α-cristobalite SiO2(101) slab bearing 4.9 single silanols (≡Si-OH) per square nanometer of surface, band of the Si-O stretch of OH bonded to Si (mixed with the bend of OH bonded to Si; motion of the slab's own bonds; the lower in wavenumber of 2 such; 2 modes per cell) at the reacting site before the step O-SiMe3* + SiH2Cl2 → O-SiH2Cl* + SiMe3Cl (earlier: SiMe3(NMe2) binds at O-H and loses NMe2 as HNMe2), 1.6 nm² surface cell; DFT (PBEsol); mean bond length ⟨r⟩ of the stretching bonds 1.643 angstrom
amorphous InGaZnO4 surface with 6.9 OH groups per nm², band of the Al-O stretch of O bonded to Al, C and Ga (mixed with the skeletal bend at O bonded to Al, C and Ga; one mode per cell) at the reacting site after the step O-AlMe(OiPr)* + H2O → O-Al(OH)(OiPr)* + CH4 (earlier: AlMe2(OiPr) monomer binds at O-H and loses Me as CH4), 1.2 nm² surface cell; DFT (PBEsol) (remark: one small patch, and a learned potential made the glass; the product may have lower forms); mean bond length ⟨r⟩ of the stretching bonds 1.840 angstrom
aminated m-HfO2(001) with 3.8 bridging NH2/nm² and 3.8 bridging OH/nm², surface Hf atom (bonded to 5 O and N, and to O of the adsorbate; 1.2 Å below the adsorbate-free surface's top heavy atom) beside intact adsorbed MeOH, coverage = 0.95/nm2; PBEsol ΔSCF on r2SCAN+rVV10 geometries (remark: its lab check passed, but had no case like this; the surface is metastable, as it has a lower form; less sure for a transition metal in a compound); Hf 4f7/2 binding energy shift relative to the substrate peak -0.13 eV
interstitial H in non-crystalline In-Si oxide of metal ratio In:Si = 14:1; HISS (remark: a learned potential made the glass; not checked against measurements); standard deviation over sites of the lowest single-hop barrier for proton transfer to another O, charge +1 0.16 eV
O vacancy with added 2 H near the interface of nitrided SiO2 on the polar faces of 4H-SiC, 0.6 Å into the amorphous SiO2 from interface 2, the C face, (000-1), of 4H-SiC against nitrided SiO2; hybrid DFT (HSE06) (remark: one site in one model; the passivant doesn't stay bonded at the defect); net magnetic moment (spin only) in charge state +1 1 Bohr magnetons; max. Hirshfeld spin per atom (Si, q = +1) 0.10 Bohr magnetons
gaseous InC4H12Sb in the saturated vapor over solid In3(C2H6Sb)3(Me)6 (C2H6Sb has SMILES [CH3][Sb-][CH3]), molecular crystal, space group P21/c, 4 formula units per primitive cell; r2SCAN-D4//rev-vdW-DF2 (remark: the same calculation in rev-vdW-DF2 missed its lab check on differences between like compounds; melting and decomposition are ignored; this method overstates metal-organics' vapor pressures, on average over tenfold; a very soft mode may overstate the entropy and pressure); molar fraction at a saturation vapour pressure of 1 Torr 0.00012
La2O3 (amorphous), reaction La-O + H2 → La-H + H-O of one molecule with one La-O bond, at one representative 2.31 Å La–O bond, attacked La coordinated by 5 O, leaving O by 4 La at 98°, 103° and 124° to that bond; r2SCAN+rVV10 (remark: this method missed its lab check on reaction energies; a learned potential made the glass; other bonds change too; the search is unsure in glasses with a metal; the attacked bond doesn't fully break); ΔrG at 25 °C and gas partial pressures of 1 bar each 0.92 eV; ΔrG at 400 °C and gas partial pressures of 1 bar each 1.41 eV; ΔrG at 900 °C and gas partial pressures of 1 bar each 2.06 eV
pristine (100) face of ZrN, ordered monolayer of the phosphonic acid C18H39O3P (R-PO(OH)2 → RPO3H* + ½ H2, R = octadecyl), 3.18 molecules/nm², 1 per cell; r2SCAN+rVV10 on rev-vdW-DF2 geometries (remark: not checked against measurements); SAM formation energy per molecule vs the unfunctionalized surface and gas-phase precursor (negative if exothermic) -5.51 eV; work function of the surface without the monolayer 2.28 eV